Relaxed structures from a DFT study of interstitial O near the interface of amorphous Al2O3 on amorphous In3GaZn2O8

They can include metastable forms and reference structures, such as a clean host or a free molecule. Learned potentials proposed many of the starting structures, and made any amorphous part.

A periodic cell (Al52Ga10In30O159Zn20, charge -2), relaxed in HSE06:
271
Lattice="11 0 0 0 11 0 0 0 26.1985" pbc="T T T"
O 0.363 10.117 0.196
In 8.316 3.525 0.285
O 7.499 9.453 0.259
In 2.575 3.775 0.625
O 5.554 7.16 0.607
Zn 6.832 0.197 0.8
Zn 3.546 0.378 0.75
O 9.254 5.179 1.034
Ga 5.755 5.278 1.044
O 5.957 3.201 1.124
In 3.477 7.473 1.07
O 1.318 7.737 1.127
In 9.344 9.099 1.125
O 3.875 5.229 1.412
In 0.109 6.033 1.405
Zn 0.045 2.458 1.572
O 9.169 2.292 1.7
O 3.277 9.703 1.731
O 3.307 2.055 1.923
Zn 1.335 9.715 1.938
O 1.051 4.006 2.251
O 5.85 0.134 2.468
O 9.45 7.493 2.456
O 0.864 0.837 2.562
O 8.873 10.497 2.626
Zn 8.483 5.691 2.736
In 5.379 2.147 2.785
O 6.535 5.666 2.769
O 3.905 7.297 3.125
Zn 4.168 5.194 3.414
Ga 10.369 0.099 3.503
Ga 2.363 1.543 3.475
Zn 8.887 2.694 3.547
O 0.595 6.518 3.613
In 4.285 9.452 3.569
O 0.287 9.456 3.653
O 7.17 1.95 3.977
O 9.462 4.477 4.047
O 4.768 3.526 4.193
Ga 10.216 7.727 4.16
O 6.167 8.921 4.172
In 7.292 10.691 4.215
O 3.507 0.331 4.312
In 0.684 4.451 4.301
Zn 2.341 7.115 4.311
O 10.008 1.439 4.645
In 6.499 6.907 4.619
O 2.716 5.278 4.833
O 1.789 2.593 4.873
O 8.577 7.145 5.073
O 2.993 8.692 5.268
Zn 1.232 9.481 5.41
In 6.347 2.873 5.656
O 6.905 4.982 5.705
O 8.803 10.137 5.717
O 10.877 8.098 5.921
O 6.361 0.453 6.024
Zn 4.353 0.48 6.066
In 9.012 4.931 6.105
In 3.165 3.891 6.224
O 0.164 4.882 6.27
O 5.266 6.977 6.319
Zn 1.201 1.6 6.524
In 9.212 1.009 6.572
O 4.543 2.375 6.596
O 8.134 2.918 6.801
O 1.119 10.662 6.892
In 8.917 8.378 6.967
Zn 0.415 6.577 7.093
In 3.947 8.241 7.188
O 10.629 2.17 7.419
Zn 5.933 5.481 7.35
O 4.345 10.278 7.636
O 2.188 2.804 7.744
O 9.386 6.357 7.684
O 1.856 7.737 7.881
In 6.508 10.743 8.049
O 4.234 4.717 8.071
O 7.247 8.738 8.181
Ga 0.952 9.436 8.233
O 8.448 0.536 8.507
In 4.062 2.525 8.701
O 10.248 8.982 8.792
O 6.02 1.712 8.882
In 7.838 2.78 8.923
O 6.893 4.814 8.954
In 0.412 2.952 9.123
Zn 8.682 5.606 9.339
O 4.433 8.044 9.311
O 9.51 3.841 9.822
O 1.857 9.613 9.828
Zn 2.297 7.478 9.858
In 3.975 10.086 9.883
O 3.32 1.065 10.033
In 4.894 5.194 10.075
O 10.955 1.198 10.207
In 6.629 8.244 10.157
O 6.072 10.309 10.22
In 9.254 0.148 10.4
O 1.843 3.632 10.411
Ga 10.218 8.029 10.427
O 8.565 7.174 10.539
O 4.693 3.237 10.649
Zn 1.555 0.358 10.727
O 0.582 6.857 10.696
Zn 6.002 1.542 10.919
O 7.991 1.768 10.947
O 3.237 6.249 11.047
O 6.053 6.464 11.228
Ga 3.124 2.622 11.569
O 9.92 9.513 11.587
In 1.497 5.152 11.843
In 9.28 3.071 12.02
O 3.581 9.479 12.026
O 2.063 1.293 12.328
Zn 7.955 6.364 12.314
In 4.479 7.456 12.289
O 6.168 8.697 12.533
O 5.034 1.311 12.605
O 10.92 4.127 12.723
O 3.017 4.011 12.771
O 8.016 4.543 12.795
Zn 5.229 10.4 12.839
O 10.015 1.386 13.168
Ga 9.921 8.989 13.425
O 8.558 7.75 13.539
Ga 0.817 1.396 13.626
In 2.3 9.215 13.681
O 0.502 8.098 13.816
O 3.437 7.459 14.002
Ga 5.674 2.106 14.128
O 7.494 2.228 14.124
O 5.622 3.943 14.376
Al 7.528 4.056 14.44
Zn 3.674 4.526 14.423
Al 10.962 4.228 14.539
In 6.998 8.625 14.542
O 1.253 10.82 14.484
O 6.129 10.486 14.619
O 1.476 5.288 14.719
O 10.092 5.75 14.785
O 9.422 10.09 14.839
O 0.778 2.66 14.918
In 9.084 1.296 15.145
Al 0.494 6.854 15.177
O 9.256 3.492 15.385
O 7.355 5.629 15.421
O 3.056 9.386 15.684
O 5.162 1.617 15.89
O 4.002 5.807 15.939
Al 3.571 7.628 15.88
O 5.606 7.675 15.878
Al 8.981 6.189 16.063
Al 6.064 0.12 16.239
Al 1.799 10.527 16.194
O 2.959 3.529 16.294
Al 5.749 5.842 16.332
O 10.154 7.532 16.314
O 1.847 7.059 16.361
Al 9.674 9.197 16.397
Al 2.215 5.23 16.493
O 7.937 8.704 16.565
O 7.746 0.518 16.701
Al 1.249 2.595 16.666
O 2.169 1.102 16.821
Al 4.495 2.926 16.934
O 0.259 9.905 16.939
O 0.513 4.286 16.997
O 10.492 1.897 17.191
O 5.706 4.215 17.235
Al 9.701 3.552 17.265
Al 6.459 8.314 17.446
O 5.447 9.899 17.363
O 8.881 5.184 17.545
O 7.978 2.908 17.872
O 6.613 6.463 17.916
O 3.889 7.779 17.855
Al 7.251 4.502 18.079
O 2.586 10.259 18.248
Al 7.856 1.244 18.309
O 2.431 5.316 18.312
Al 4.072 9.427 18.337
O 4.222 2.051 18.426
Al 0.811 9.649 18.615
Al 2.571 1.132 18.654
O 1.485 2.604 18.684
Al 2.626 6.966 18.798
Al 1.026 4.39 18.995
Al 10.804 1.835 19.149
O 1.289 8.045 19.142
O 6.433 0.609 19.175
O 10.189 3.549 19.167
O 6.749 8.583 19.222
O 10.106 9.14 19.231
O 9.224 0.878 19.357
O 0.743 0.24 19.46
O 0.021 5.796 19.48
Al 7.172 6.851 19.641
O 7.434 4.805 19.848
Al 5.049 1.581 19.927
Al 9.409 5.07 19.901
Al 10.624 7.486 19.858
O 8.882 6.852 19.986
O 4.496 9.423 20.142
Al 9.425 10.38 20.241
Al 6.339 10.031 20.276
O 3.34 0.925 20.369
O 3.391 6.812 20.432
O 1.829 4.323 20.811
O 5.892 6.457 20.848
O 5.863 2.898 20.925
O 0.425 1.94 21.143
O 7.928 10.206 21.071
Al 4.755 7.815 21.218
Al 0.891 0.257 21.299
Al 6.09 4.71 21.266
O 5.536 0.427 21.405
Al 2.896 5.531 21.527
O 2.027 9.912 21.546
Al 3.744 10.54 21.46
O 9.719 4.713 21.647
O 0.091 7.51 21.584
O 10.383 10.456 21.697
Al 1.329 3.117 21.981
O 6.094 8.82 21.968
Al 6.407 1.779 22.239
O 4.311 4.624 22.173
Al 1.639 8.19 22.336
Al 0.071 5.811 22.468
O 3.563 8.28 22.538
Al 7.516 9.538 22.633
O 8.09 2.216 22.707
O 1.854 6.341 22.696
O 7.125 4.829 22.802
Al 8.721 3.968 22.895
O 2.714 2.429 22.955
O 0.628 4.075 23.245
O 3.907 10.933 23.289
O 8.965 8.937 23.441
Al 10.46 10.055 23.392
O 0.914 0.442 23.478
Al 4.076 3.434 23.473
O 6.995 0.01 23.626
O 5.524 2.404 23.663
Al 2.561 0.891 23.842
O 10.014 6.04 23.849
O 0.711 8.823 23.846
O 4.989 6.452 24.098
Al 8.311 1.236 24.21
Al 6.533 5.76 24.211
Al 4.08 7.895 24.163
Al 5.33 10.787 24.33
Al 9.258 7.452 24.412
O 9.744 0.295 24.572
O 9.293 3.559 24.552
O 7.541 7.13 24.79
O 5.311 9.09 24.804
Al 0.027 3.969 24.873
Al 0.46 0.667 25.335
O 3.978 3.421 25.266
O 2.776 8.052 25.329
O 2.3 0.744 25.541
O 7.41 1.792 25.627
Al 5.647 2.606 25.574
O 6.584 4.624 25.573
Al 0.97 8.454 25.612
O 5.146 0.761 25.812
O 0.333 2.397 25.803
O 10.195 7.867 25.843
Al 6.497 8.194 25.778
O 1.03 4.968 25.951

A periodic cell (Al52Ga10In30O159Zn20, charge -2), relaxed in HSE06:
271
Lattice="11 0 0 0 11 0 0 0 26.1985" pbc="T T T"
O 0.391 10.109 0.18
In 8.308 3.503 0.292
O 7.498 9.427 0.25
In 2.558 3.732 0.618
O 5.544 7.117 0.602
Zn 6.876 0.182 0.829
Zn 3.563 0.353 0.765
O 9.264 5.168 1
O 5.945 3.159 1.132
Ga 5.731 5.229 1.052
In 3.472 7.439 1.079
O 1.317 7.715 1.141
In 9.335 9.088 1.139
O 3.851 5.195 1.401
In 0.12 5.999 1.433
Zn 0.034 2.448 1.574
O 9.159 2.281 1.7
O 3.262 9.677 1.724
O 3.277 2.044 1.907
Zn 1.322 9.718 1.942
O 1.029 3.993 2.268
O 5.83 0.12 2.449
O 9.39 7.48 2.448
O 0.845 0.824 2.558
O 8.829 10.525 2.574
O 6.524 5.629 2.745
Zn 8.46 5.679 2.7
In 5.33 2.122 2.795
O 3.897 7.253 3.129
Zn 4.088 5.166 3.407
Ga 10.323 0.101 3.481
Ga 2.333 1.549 3.472
Zn 8.837 2.708 3.536
O 0.536 6.503 3.605
O 0.222 9.448 3.607
In 4.251 9.449 3.562
O 7.127 1.955 3.963
O 9.416 4.486 4.032
Ga 10.14 7.71 4.146
O 4.706 3.516 4.183
O 6.129 8.915 4.152
In 7.243 10.69 4.199
O 3.545 0.375 4.266
In 0.621 4.434 4.324
Zn 2.289 7.104 4.275
O 9.977 1.457 4.608
In 6.424 6.886 4.573
O 2.642 5.274 4.827
O 1.746 2.588 4.868
O 8.496 7.125 5.053
O 2.924 8.71 5.18
Zn 1.142 9.452 5.38
In 6.305 2.886 5.647
O 8.779 10.133 5.638
O 6.828 4.985 5.679
O 10.78 8.098 5.879
Zn 4.351 0.495 6.043
O 6.373 0.476 6.031
In 8.928 4.978 6.09
In 3.129 3.895 6.213
O 0.072 4.875 6.287
O 5.201 6.987 6.274
In 9.123 1.03 6.499
Zn 1.168 1.589 6.516
O 4.507 2.381 6.593
O 8.11 2.948 6.758
O 1.164 10.664 6.829
In 8.835 8.398 6.932
Zn 0.316 6.586 7.102
In 3.854 8.257 7.101
Zn 5.883 5.521 7.341
O 10.591 2.031 7.459
O 4.351 10.271 7.56
O 2.121 2.833 7.721
O 9.307 6.403 7.681
O 1.732 7.801 7.757
O 4.167 4.722 8.025
In 6.444 10.703 8.071
Ga 0.922 9.491 8.199
O 7.251 8.721 8.259
O 8.359 0.557 8.409
In 3.998 2.518 8.69
O 10.163 9.163 8.743
O 5.959 1.718 8.91
In 7.777 2.796 8.88
O 6.838 4.798 8.899
In 0.343 3.023 9.072
O 4.154 8.039 9.176
Zn 8.592 5.616 9.347
O 9.454 3.851 9.734
Zn 2.279 7.495 9.73
O 1.749 9.661 9.831
In 3.93 10.041 9.84
O 3.281 0.997 9.888
In 4.717 5.241 10.009
In 9.294 0.111 10.186
O 6.035 10.232 10.227
O 10.896 1.334 10.307
O 1.791 3.799 10.315
Ga 10.216 8.096 10.305
In 6.803 8.241 10.338
O 0.513 6.851 10.353
Zn 1.549 0.461 10.646
O 8.656 7.131 10.61
O 4.545 3.27 10.671
Zn 5.938 1.601 10.899
O 7.973 1.684 10.875
O 5.864 6.538 11.029
O 3.113 6.31 11.059
O 9.918 9.555 11.49
Ga 2.922 2.883 11.568
In 1.292 5.334 11.738
In 9.286 2.872 11.939
O 3.708 9.551 11.998
In 4.444 7.472 12.246
O 2.12 1.374 12.278
O 0.082 3.613 12.512
Zn 9.027 6.229 12.502
O 8.141 4.53 12.633
O 6.247 8.614 12.556
O 5.347 1.271 12.685
O 2.835 4.207 12.817
Zn 5.467 10.375 12.77
O 9.969 1.212 13.241
O 10.894 6.03 13.23
Ga 10.026 9.141 13.335
Ga 0.788 1.517 13.522
O 8.734 7.83 13.517
In 2.487 9.494 13.672
O 0.684 8.438 13.768
O 3.448 7.587 13.995
Ga 5.889 2.117 14.193
O 5.689 3.955 14.2
Al 0.063 4.319 14.166
Al 7.573 4.229 14.285
Zn 3.787 4.532 14.365
O 1.354 0.014 14.521
O 7.708 2.425 14.465
In 7.092 8.501 14.526
O 6.289 10.416 14.644
O 0.74 2.769 14.829
Al 0.734 6.931 14.798
O 1.374 5.25 14.917
O 9.493 10.004 14.888
O 9.471 4.471 15.056
In 9.178 1.109 15.235
O 7.306 5.698 15.374
O 3.143 9.506 15.729
O 10.213 7.197 15.83
O 5.212 1.601 15.893
O 4.02 5.817 15.882
Al 3.599 7.699 15.851
O 5.641 7.697 15.918
Al 9.002 5.914 16
Al 6.102 0.075 16.239
O 1.898 7.147 16.233
Al 1.784 10.548 16.214
O 2.944 3.527 16.306
Al 9.805 8.908 16.271
Al 5.741 5.868 16.361
Al 1.171 2.634 16.534
Al 2.238 5.289 16.498
O 8.1 8.488 16.61
O 7.759 0.437 16.76
O 10.307 1.978 16.826
O 2.002 1.13 16.922
Al 4.476 2.893 16.938
O 0.296 9.719 16.942
O 0.497 4.21 17.207
O 5.693 4.197 17.207
O 5.508 9.873 17.392
Al 9.741 3.539 17.477
Al 6.554 8.297 17.457
O 8.862 5.139 17.586
O 7.971 2.884 17.875
O 3.886 7.784 17.856
O 6.602 6.416 17.954
Al 7.218 4.467 18.108
Al 7.887 1.213 18.328
O 2.451 5.347 18.309
Al 4.086 9.434 18.318
O 2.582 10.27 18.288
O 4.188 2.025 18.437
Al 2.521 1.133 18.713
Al 0.824 9.612 18.665
Al 2.678 6.973 18.847
O 1.399 2.546 18.888
Al 1.084 4.373 19.016
O 6.452 0.604 19.201
O 1.304 7.994 19.178
O 6.801 8.557 19.235
O 10.096 3.456 19.294
O 10.135 9.075 19.284
O 9.275 0.863 19.383
O 0.009 5.724 19.525
O 0.72 0.178 19.602
Al 10.841 1.839 19.555
Al 7.186 6.826 19.666
Al 5.045 1.551 19.937
O 7.435 4.762 19.879
Al 10.645 7.43 19.915
Al 9.393 5.033 19.994
O 8.89 6.809 20.044
O 4.518 9.398 20.137
Al 6.363 10.009 20.279
Al 9.47 10.341 20.263
O 3.343 0.903 20.408
O 3.424 6.783 20.462
O 1.862 4.305 20.848
O 5.859 2.866 20.936
O 5.91 6.43 20.87
O 7.955 10.187 21.077
Al 4.783 7.795 21.235
O 0.401 1.895 21.311
Al 6.092 4.678 21.287
O 5.547 0.388 21.416
Al 0.907 0.185 21.47
Al 3.766 10.503 21.475
Al 2.929 5.515 21.568
O 0.116 7.449 21.633
O 2.058 9.844 21.578
O 9.725 4.689 21.725
O 10.373 10.396 21.765
Al 1.38 3.107 22.039
O 6.12 8.796 21.963
Al 6.408 1.74 22.244
O 4.337 4.596 22.187
Al 1.671 8.153 22.378
Al 0.11 5.776 22.536
O 3.6 8.244 22.558
Al 7.537 9.505 22.636
O 8.097 2.164 22.704
O 1.896 6.316 22.743
O 7.128 4.788 22.819
Al 8.7 3.901 22.915
O 2.757 2.406 22.97
O 0.671 4.067 23.282
O 3.937 10.898 23.305
Al 10.431 9.964 23.448
O 0.979 0.406 23.466
Al 4.112 3.416 23.495
O 8.956 8.861 23.468
O 7.017 10.966 23.638
O 5.549 2.376 23.673
Al 2.617 0.876 23.871
O 0.722 8.784 23.87
O 10.095 5.993 23.953
O 4.989 6.396 24.105
Al 8.323 1.196 24.221
Al 6.533 5.713 24.232
Al 4.094 7.848 24.186
Al 5.357 10.736 24.351
Al 9.263 7.388 24.466
O 9.773 0.267 24.566
O 9.289 3.519 24.555
O 7.548 7.067 24.821
O 5.331 9.038 24.805
Al 0.006 4.003 24.893
Al 0.485 0.661 25.335
O 3.991 3.388 25.275
O 2.784 8.024 25.339
O 2.317 0.753 25.557
O 7.423 1.751 25.637
Al 5.653 2.563 25.59
O 6.58 4.572 25.581
Al 0.981 8.434 25.639
O 5.154 0.725 25.813
O 0.336 2.395 25.799
Al 6.506 8.152 25.798
O 10.196 7.875 25.866
O 1.044 4.961 25.971

A periodic cell (Al52Ga10In30O159Zn20, charge +1, net moment 1 μB), relaxed in HSE06:
271
Lattice="11 0 0 0 11 0 0 0 26.1985" pbc="T T T"
O 0.325 10.049 0.211
O 7.529 9.45 0.258
In 8.259 3.508 0.385
O 5.532 7.163 0.634
In 2.573 3.742 0.663
Zn 6.921 0.222 0.781
Zn 3.59 0.329 0.77
O 9.233 5.162 1.034
Ga 5.736 5.276 1.057
In 3.463 7.448 1.097
O 1.313 7.699 1.146
In 9.383 9.092 1.075
O 5.982 3.187 1.156
O 3.862 5.21 1.427
In 0.091 6.003 1.408
Zn 0.065 2.387 1.617
O 9.192 2.253 1.714
O 3.263 9.667 1.754
O 3.304 2.021 1.926
Zn 1.324 9.701 1.952
O 1.056 3.945 2.287
O 5.878 0.123 2.425
O 9.449 7.491 2.404
O 0.868 0.777 2.613
O 8.877 10.509 2.568
Zn 8.46 5.726 2.723
In 5.352 2.118 2.786
O 6.521 5.654 2.772
O 3.907 7.254 3.161
Zn 4.113 5.17 3.425
Ga 10.328 0.065 3.543
Ga 2.366 1.52 3.482
Zn 8.883 2.707 3.534
O 0.565 6.479 3.608
O 0.253 9.419 3.639
In 4.241 9.427 3.583
O 7.163 1.965 3.959
O 9.447 4.488 4.029
Ga 10.201 7.722 4.101
In 7.263 10.664 4.083
O 4.718 3.504 4.202
O 6.11 8.937 4.231
O 3.602 0.37 4.29
In 0.648 4.423 4.316
Zn 2.305 7.092 4.297
In 6.418 6.902 4.579
O 10.029 1.469 4.657
O 1.781 2.552 4.899
O 2.65 5.256 4.851
O 8.536 7.113 4.993
O 2.927 8.706 5.227
Zn 1.163 9.462 5.401
O 8.856 10.102 5.491
In 6.327 2.928 5.61
O 6.852 5.002 5.691
O 10.848 8.052 5.881
Zn 4.43 0.507 6.031
O 6.519 0.537 6.042
In 8.957 5.015 6.039
In 3.141 3.852 6.201
O 0.108 4.783 6.328
O 5.154 6.924 6.262
In 8.928 0.99 6.383
Zn 1.184 1.55 6.496
O 4.55 2.376 6.623
O 8.159 2.979 6.751
In 8.902 8.393 6.823
O 1.095 10.668 6.868
Zn 0.387 6.543 7.068
In 3.9 8.263 7.105
Zn 5.86 5.481 7.326
O 10.52 2.064 7.431
O 9.363 6.413 7.626
O 4.373 10.292 7.562
O 2.094 2.794 7.743
O 1.798 7.763 7.838
O 7.201 8.754 7.937
O 4.172 4.683 8.079
In 6.474 10.77 8.052
Ga 0.934 9.464 8.226
O 8.419 0.579 8.385
In 4.032 2.539 8.705
O 10.188 9.123 8.751
O 6.003 1.744 8.95
In 7.82 2.811 8.86
O 6.846 4.831 8.915
In 0.427 3.127 9.112
Zn 8.66 5.611 9.249
O 4.402 8.03 9.194
O 9.512 3.87 9.672
Zn 2.272 7.515 9.796
In 6.589 8.142 9.831
O 1.87 9.628 9.809
In 4.006 10.087 9.839
O 3.351 1.044 9.949
O 0.006 1.221 9.93
In 4.796 5.231 10.046
In 9.305 0.141 10.205
O 6.122 10.168 10.153
Ga 10.15 8.081 10.319
O 1.851 3.838 10.386
O 8.509 7.219 10.387
Zn 1.596 0.447 10.596
O 0.509 6.915 10.574
O 4.6 3.286 10.726
Zn 5.985 1.71 10.941
O 8.039 1.746 10.873
O 3.205 6.348 11.047
O 6.005 6.537 11.1
O 9.874 9.56 11.485
Ga 2.97 2.854 11.588
In 1.38 5.376 11.839
In 9.201 3.021 12.005
O 3.753 9.598 11.981
Zn 7.856 6.478 12.149
O 2.039 1.387 12.237
In 4.507 7.552 12.233
O 10.915 3.926 12.514
O 7.915 4.598 12.556
O 5.374 1.26 12.686
O 6.264 8.58 12.701
Zn 5.544 10.366 12.795
O 2.857 4.149 12.878
O 10.005 1.32 13.223
Ga 9.936 9.031 13.284
O 8.712 7.651 13.469
Ga 0.811 1.476 13.574
In 2.494 9.516 13.638
O 0.84 5.843 13.846
O 0.635 8.496 13.752
O 3.49 7.629 13.962
Ga 5.92 2.074 14.216
O 5.732 3.918 14.222
Al 0.056 4.324 14.265
Al 7.57 4.269 14.262
Zn 3.961 4.58 14.258
O 7.74 2.441 14.398
O 1.382 0.017 14.557
In 7.155 8.55 14.595
O 6.341 10.489 14.671
O 0.885 2.843 14.782
O 9.401 9.951 14.824
O 9.399 4.537 14.9
Al 0.74 7.169 14.937
In 9.107 1.058 15.178
O 7.29 5.747 15.344
O 3.157 9.498 15.695
O 4.097 5.806 15.809
O 10.18 7.285 15.85
Al 3.709 7.749 15.791
O 5.22 1.616 15.921
Al 9 5.93 15.943
O 5.64 7.721 15.948
O 0.691 5.003 16.137
O 2.029 7.069 16.108
Al 6.092 0.082 16.286
Al 9.756 8.981 16.309
Al 1.832 10.529 16.255
O 2.931 3.565 16.365
Al 5.794 5.891 16.379
Al 1.209 2.577 16.514
Al 2.49 5.342 16.559
O 8.068 8.534 16.639
O 10.282 1.98 16.696
O 7.767 0.418 16.78
O 2.044 1.123 16.927
O 0.296 9.721 16.924
Al 4.479 2.891 16.974
O 0.389 4.107 17.203
O 5.676 4.22 17.216
O 5.48 9.864 17.406
Al 9.582 3.407 17.503
O 8.831 5.056 17.485
Al 6.537 8.309 17.503
O 7.889 2.834 17.911
O 3.868 7.757 17.868
O 6.623 6.423 17.961
Al 7.19 4.463 18.131
O 2.574 10.243 18.243
O 2.427 5.357 18.335
Al 7.85 1.161 18.371
Al 4.079 9.411 18.358
O 4.175 2.039 18.475
Al 0.817 9.616 18.671
Al 2.506 1.125 18.75
O 1.371 2.581 18.834
Al 2.69 6.98 18.925
O 1.291 7.983 19.149
O 6.414 0.575 19.206
Al 1.133 4.377 19.152
O 10.071 3.425 19.252
O 6.788 8.553 19.266
O 10.137 9.083 19.274
O 9.29 0.841 19.364
O 0.004 5.705 19.476
O 0.768 0.208 19.574
Al 10.837 1.831 19.584
Al 7.182 6.82 19.695
O 7.447 4.767 19.88
Al 10.64 7.419 19.902
Al 5.04 1.558 19.987
Al 9.389 5.017 19.982
O 8.901 6.797 20.006
O 4.495 9.378 20.157
Al 6.338 10.002 20.322
Al 9.446 10.324 20.274
O 3.317 0.898 20.425
O 3.405 6.766 20.522
O 1.857 4.303 20.901
O 5.902 6.418 20.886
O 5.871 2.86 20.979
O 7.939 10.207 21.087
O 0.421 1.899 21.303
Al 6.099 4.663 21.337
Al 4.787 7.786 21.287
O 5.529 0.394 21.42
Al 0.925 0.183 21.482
Al 3.761 10.499 21.496
O 0.112 7.429 21.619
O 2.051 9.823 21.564
O 9.792 4.644 21.661
Al 2.923 5.519 21.661
O 10.382 10.399 21.746
O 6.114 8.817 21.98
Al 1.357 3.098 22.101
O 4.331 4.595 22.238
Al 6.463 1.712 22.308
Al 1.655 8.153 22.393
Al 0.062 5.765 22.539
O 3.58 8.238 22.581
O 8.126 2.29 22.704
Al 7.512 9.578 22.672
O 7.143 4.856 22.846
O 1.839 6.304 22.8
O 2.736 2.414 23.027
Al 8.775 4.083 22.996
O 0.615 4.052 23.334
O 3.94 10.903 23.308
O 0.985 0.408 23.446
Al 10.402 9.98 23.438
Al 4.111 3.405 23.535
O 8.93 8.89 23.48
O 7.007 0.083 23.591
O 5.55 2.387 23.704
O 9.786 5.891 23.789
Al 2.616 0.855 23.892
O 0.697 8.792 23.865
O 4.959 6.43 24.127
Al 4.096 7.899 24.215
Al 8.482 1.459 24.254
Al 6.505 5.755 24.253
Al 5.376 10.797 24.347
Al 9.198 7.375 24.432
O 9.791 0.301 24.567
O 9.315 3.355 24.608
O 5.34 9.093 24.817
O 7.505 7.108 24.853
Al 0.05 3.818 24.964
O 3.982 3.381 25.317
Al 0.495 0.581 25.352
O 2.774 8.043 25.354
O 2.314 0.603 25.564
Al 5.66 2.58 25.605
O 6.57 4.606 25.598
Al 0.976 8.395 25.626
O 7.432 1.781 25.66
O 5.161 0.752 25.833
O 10.217 7.767 25.808
Al 6.495 8.201 25.827
O 0.416 2.297 25.856
O 0.997 4.904 25.986
